crystal	symmetry	method	volume per atom [Å^3/atom]
tetragonal Cu2 Ge2 Th1	I4/mmm, No. 139	r²SCAN	18
trigonal B3 Hf6 Pb4	P-3m1, No. 164	r²SCAN	20